tetragonal ordered ZrZnAgIn$_{0.5}$Al$_{0.5}$ [P-4m2] | optB88-vdW | density of states within about 0.2 eV of the Fermi energy: 0.387 states/eV per atom
orthorhombic intermetallic MoAl$_{2}$ [Cmmm] | HSE12s | bulk modulus K: 157 GPa